First-principles data

When tetragonal YCu2Ga2 (space group #139) is calculated with r2SCAN meta-GGA, the density of states N(E) averaged over approximately EF ± 0.4 eV is 0.447 states/eV per atom. We ran HSE03 on a strontium atom occupying a calcium lattice site in tetragonal CaYPd6 (space group #123) (sublattice concentration 1/4) and found that its density of states N(E) averaged over approximately EF ± 0.4 eV is 0.409 states/eV per atom. We ran r²SCAN+SOC on tetragonal Ca4SnP (space group #123) and found that its density of states N(E) averaged over approximately EF ± 0.4 eV is 0.355 states/eV per atom. When the neutral oxygen vacancy (next to 4 Y) in rhombohedral Y6VO12 (space group #148) (38-atom supercell) is calculated with r2SCAN meta-GGA (remark: doubtful: the cell isn't fully relaxed), the density of states N(E) averaged over approximately EF ± 0.4 eV is 0.000 states/eV per atom, the net spin magnetic moment per cell is 0.000 μB and the highest spin magnetic moment among all atomic sites is 0.000 μB. We ran vdW-DF-cx on a neutral Ni-on-Cu antisite in Mg2NiCu3 (space group R-3m) (24-atom cell) and found that its density of states N(E) averaged over approximately EF ± 0.4 eV is 0.470 states/eV per atom. When a cadmium atom occupying a silver lattice site in rhombohedral Ca4AuAg2 (space group #166) (sublattice concentration 1/8) is calculated with HSE12s, the density of states N(E) averaged over approximately EF ± 0.4 eV is 0.609 states/eV per atom. We ran HSE06 hybrid DFT on Li substituting for Zn in CaZn (space group R-3m) (1 in 14) and found that its density of states N(E) averaged over approximately EF ± 0.4 eV is 0.637 states/eV per atom. When GaAl2N2As (space group P1) is calculated with r2SCAN meta-GGA, the density of states N(E) averaged over approximately EF ± 0.4 eV is 0.051 states/eV per atom. We ran GGA-PBEsol on B substituting for C (site 1 of 6) in TiMoSiC3 (space group P3m1) (1 in 18) and found that its density of states N(E) averaged over approximately EF ± 0.4 eV is 0.288 states/eV per atom. We ran HSE06 hybrid DFT on Ba3Ca (space group C2/m) and found that its density of states N(E) averaged over approximately EF ± 0.4 eV is 1.429 states/eV per atom. When triclinic K2RuOsO2Cl8 (space group #2) is calculated with rev-vdW-DF2 (remark: doubtful: it relaxed to a cell whose proportions differ from the given one's by over 8%), the density of states N(E) averaged over approximately EF ± 0.4 eV is 0.554 states/eV per atom, the degree of spin polarisation around EF is -30.02 %, the highest spin magnetic moment among all atomic sites is 1.007 μB and the formation energy referenced to the C2/m phases of KOsOCl4 and KRuOCl4 is -10.78 meV per atom. We ran HSE06 hybrid DFT on a neutral platinum antisite on the rhodium site in tetragonal Rh2Pt (space group #139) (27-atom supercell) and found that its density of states N(E) averaged over approximately EF ± 0.4 eV is 1.060 states/eV per atom.